First-principles data

With PBEsol ΔSCF on r²SCAN+rVV10 geometries, we obtain for a C atom (bonded to 2 H, C and Ru; one of 2 alike) of intact adsorbed tricarbonyl(2,3-dimethylbutadiene)ruthenium on hydroxylated monoclinic HfO2(-111) surface (2.3 terminal OH/nm², 2.3 bridging OH/nm²) (0.76 nm⁻² coverage) (remark: its lab check passed, but had no case like this) a C 1s core ionization energy (relative to the vacuum level of the surface with no adsorbate, calibrated using one experimental peak) of 289.87 eV.